{"compound": "alpha-quartz SiO2", "space_group": "P3221", "system": "interstitial Ir, charge +1, spin 1, about C2 symmetry, nucleus: Si with 4 O at 1.59 to 1.67 Å, 2.87 Å from the atom with the most spin, mean of 2 alike", "method": "HSE06 hybrid DFT", "remark": "the isotropic part lacks core polarization", "isotropic hyperfine interaction with the ²⁹Si nucleus [MHz]": 1.49, "²⁹Si anisotropic hyperfine parameter b (with A∥ = a + 2b) [MHz]": -0.47}